When Ba2SrNa [F-43m] is calculated with LAK (remark: doubtful), the average Fermi velocity is 2.522 10⁵ m/s.
When CuSn2 [R-3m] (constrained to the AuSn2 lattice) is calculated with HSE06 (remark: doubtful), the average Fermi velocity is 9.997 10⁵ m/s.
When Ca2PtIn [P4/mmm] is calculated with r²SCAN (remark: doubtful), the average Fermi velocity is 6.802 10⁵ m/s.
When LaNi2Ga [R-3m] (constrained to the LaNi2Si lattice) is calculated with HSE06, the average Fermi velocity is 4.825 10⁵ m/s.
We ran rev-vdW-DF2 on Pd3In [Pm-3m] (remark: doubtful) and found that its average Fermi velocity is 3.423 10⁵ m/s.
We ran mBEEF on Pt2MgGa [P4/mmm] (constrained to the Pt2AgGa lattice) (remark: doubtful) and found that its average Fermi velocity is 9.769 10⁵ m/s.
We ran PBEsol on MoAu [P21/m] and found that its average Fermi velocity is 5.993 10⁵ m/s.
When Fe2SnGe [P4/mmm] is calculated with LDA (remark: doubtful), the average Fermi velocity is 1.807 10⁵ m/s.